[OFR2] Au₃Cu₂Pd₃ (Amm2, #38) (remark: doubtful: it includes the strain energy of another functional's geometry): Pd₃Cu₅–Pd₃Au₅ mixing energy (Cmmm endmembers as reference) = -3.580 meV atom⁻¹
[RPA@r2SCAN] RuFe₂B₃ (R32, #155): RuB–FeB mixing energy (P6̄m2 endmembers as reference) = 25.69 meV atom⁻¹
[DFT (PBEsol)] CdZn4Se2Te3 (R3m), (11-20) surface, 4.2 Å film: ionisation energy = 5.55 eV
[DFT (PBEsol)] TlAlPo2 (I4/mcm), (101) surface, 10.7 Å film: calculated electronic band gap = 0.74 eV